DFT results

When BaNiPaS3 in Cmcm, #63 is calculated with r2SCAN shifted to the HSE06 gap, the refractive index at long wavelengths is 3.77, the electronic permittivity is 14.2, the refractive index at 589 nm is 3.32, the birefringence at long wavelengths is 0.745, the birefringence at 589 nm is 1.537 and the onset of direct absorption at 1 per μm is 0.60 eV. We ran r²SCAN on Au6Zn8In in R-3, #148 and found that its interband ε2 (0.5 eV) is 54, its interband ε2 (0.75 eV) is 33, its interband ε2 (1 eV) is 21, its interband ε2 (1.25 eV) is 16, its interband ε2 (1.5 eV) is 17 and its interband ε2 (2 eV) is 18. When Cu2ZnSnTe3Se in Cm, #8 is calculated with r2SCAN+rVV10, the wavelength (dip in reflectance) is 660 nm and the reflectance (dip in reflectance) is 28 %. We ran r2SCAN+U on Rb3AgNi2F9 in C2/m, #12 and found that its magnetic moment is 0.00 μB per atom.